Calculated properties

HSE06 run on Hf0.233Zr0.767S3 in P21/m, random alloy finished: gaps to the conduction edge at other points (Γ) = 2.02 eV, gaps to the conduction edge at other points (zone-boundary point k = (0.5, 0, 0)) = 2.42 eV